{"compound": "gaseous Zn(SiH3)", "system": "name: (silyl)zinc", "method": "binary-encounter-Bethe (BEB) theory on G0W0 levels//ωB97X-D3(BJ)", "remark": "not checked against measurements", "electron-impact total ionization cross section (TICS) at 8 eV [Å²]": 0.196, "electron-impact total ionization cross section (TICS) at 10 eV [Å²]": 0.629, "electron-impact total ionization cross section (TICS) at 12 eV [Å²]": 1.24, "electron-impact total ionization cross section (TICS) at 15 eV [Å²]": 2.67, "electron-impact total ionization cross section (TICS) at 20 eV [Å²]": 4.73, "electron-impact total ionization cross section (TICS) at 30 eV [Å²]": 7.19}
{"compound": "(110) surface of molybdenum with a 2×1 superstructure of oxygen in threefold hollows at half-monolayer coverage", "system": "Mo atom (in ClMoO2; bonded to 2 O and Cl, and to O and Mo of the surface) of the adsorbed product of the step MoO2Cl2 → MoO2Cl* + Cl*, at a coverage of 0.89/nm²", "method": "r²SCAN+rVV10", "remark": "the product may have lower forms", "Mo-O bond length (min) [Å]": 1.75, "maximum Mo–O bond length [Å]": 1.87, "d(Mo–Cl) [Å]": 2.28, "Mo(adsorbate)-O(surface) bond distance [Å]": 2.05, "bond distance r(Mo–Mo) to the surface [Å]": 2.57, "height h above the top non-H atom of the adsorbate-free slab [Å]": 1.1}
{"compound": "diamond cubic silicon", "system": "Co_i-Zn_Si pair, charge -1, spin 1, about C3v symmetry, nucleus: Zn with 4 Si at 2.30 to 2.43 Å and 1 Co at 2.40 Å, part of the defect, 2.4 Å from the atom with the most spin", "method": "PBEsol on HSE06 geometries", "remark": "the isotropic part lacks core polarization", "⁶⁷Zn isotropic hyperfine interaction A_iso [MHz]": -4.90, "Zn-67 anisotropic HFCC A_dip (A∥ = A_iso + 2A_dip) [MHz]": -2.63}
{"compound": "HfZrO4", "space_group": "Pc", "system": "La on Zr's site next to interstitial H, polar orthorhombic phase, Hf and Zr in alternate (001) planes, charge -2", "method": "DFT (r2SCAN)", "q_Bader(O) averaged over 2 atoms 3.1 Å from the defect center [e]": -1.35, "q_Bader(O) averaged over 3 atoms 3.3 Å from the defect center [e]": -1.33, "Q_O (Bader, single atom at r = 3.4 Å from the defect centre) [e]": -1.35, "Q_O (Bader, single atom at r = 3.5 Å from the defect centre) [e]": -1.35, "Q_O (Bader, single atom at r = 4.3 Å from the defect centre) [e]": -1.31, "Q_O (Bader, single atom at r = 5.0 Å from the defect centre) [e]": -1.33}
{"compound": "gas-phase protolysis Ru(acac)2(CO)2 + HI → Ru(acac)I(CO)2 + Hacac", "system": "Hacac: acetylacetone (enol), acac: acetylacetonate", "method": "ωB97X-D3(BJ)", "length of the newly formed Ru–I bond in the first product [Å]": 2.57, "Ru-I Mayer BO (bond formed, product 1)": 1.19, "Hirshfeld partial charge on the Ru atom of the first product [e]": 0.38, "length of the new hydrogen–oxygen bond in the second reaction product [Å]": 1.01, "Mayer bond order between the newly bonded H and O atoms in the second product": 0.86}
{"compound": "aqueous H3O⁺ attack on the Si-O bond of the SiH(CH3)2-OSiH3 cluster (silylated oxide or low-k film model) by acid hydrolysis", "system": "1 M etchant, 3 more waters treated explicitly, associative channel", "method": "ωB97M-V/C-PCM//B3LYP-D4", "remark": "this method missed its lab check; in ωB97M-V/SMD it lies below a neighboring minimum, so is no barrier from that side; probably too high, as the hydronium must stay beside the bond", "Gibbs energy change at 25 °C on going from the separated reactants to transition state 1 (Si-O formation accompanied by 2 H transfers) [kJ/mol]": 78.4, "relative free energy of TS2 at 25 °C (Si-O cleavage, separated reactants taken as zero) [kJ/mol]": 64.3}
{"compound": "the reactant complex of the gas-phase protolysis Ta(CH3O)3(NH2)2 + NH3 → Ta(CH3O)2(NH2)3 + CH3OH", "system": "singlet", "method": "ωB97X-D3(BJ)", "S − ΣS(free reactants) at 298 K, 1 bar [J/(mol K)]": -140.7, "sum of Hirshfeld charges on the atoms of the first reactant [e]": -0.24}
{"compound": "C-for-Si substitution in the near-interface region of SiO2 on polar-oriented 4H-SiC", "system": "C-face (000-1) 4H-SiC/a-SiO2 interface 2, site 2.3 Å into the SiO2, bonded to 4 O", "method": "HISS", "remark": "one site in one model; includes a wider rearrangement of the stack; involves a charge that breaks a bond of the interface's own; not converged with the cell's size; the same calculation in HSE06 missed its lab check", "0/-2 trap level above the valence band edge of 4H-SiC [eV]": 3.12}